DFT results

Al3La2MgPt2(010) slab (No. 8), 4.3 Å film by PET-MAD-S 1.6 (machine-learned potential) -> surface energy per unit area 1.4 J/m^2
Ag2Al2SSe3(100) slab (No. 5), 16.3 Å film by r2SCAN -> surface energy per unit area 0.8 J/m^2